First-principles data

Q: What does MS-PBEl give for AgCa₆Cu₁₄MgZn₂ (R3m) (remark: doubtful: it includes the strain energy of another functional's geometry)?
A: The mixing energy relative to Ca₃Cu₇MgZn and Ca₃Cu₇ZnAg in the R3̄m structure is -5.177 meV/atom.

Task: estimate the r²SCAN result for a neutral magnesium vacancy (V_Mg) (14-fold site) in CaCu₆Mg₆ (P6/mmm) (39-atom host supercell, chemical potentials taken from the elemental phases) (remark: doubtful).
Answer: defect formation energy 0.29 eV